DFT results

With r2SCAN, we obtain for an extra Ru atom in amorphous Zr2Al2O7 (charge +1, mean over cells' lowest sites) (remark: this method missed its lab check; a learned potential made the glass) a shortest interatomic distance from Ru of 2.06 Å.
Calculations on Ru_i at the Lomer dislocation in Si in Fd-3m (Burgers vector 1/2⟨110⟩, line along ⟨110⟩, glide plane (001), core structure: 5/7 ring, one defect per 15.4 Å of line) with r2SCAN (remark: the crystal between the cell's cores is strongly sheared) yield a d_min(Ru–X) in bulk, X = any neighboring atom, charge state 0 of 2.44 Å, a q_Löwdin(Ru), bulk, defect charge 0 of 0.22 e, a Hirshfeld-projected atomic moment of ruthenium in the bulk for defect charge 0 of 0.96 μ_B and a relaxation volume Ω_rel in the bulk for charge state 0 of 2.2 Å³.
With r2SCAN, we obtain for an extra Ru atom in amorphous Ga2O3 (charge -1, mean over cells' lowest sites) (remark: this method missed its lab check; a learned potential made the glass; charge or spin leaves the guest in some cells) a shortest interatomic distance from Ru of 1.96 Å.
With r2SCAN, we obtain for Ru interstitial in a-HfO2 (net charge 0, mean of per-cell minimum-energy sites) (remark: this method missed its lab check; a learned potential made the glass) a shortest interatomic distance from Ru of 2.04 Å.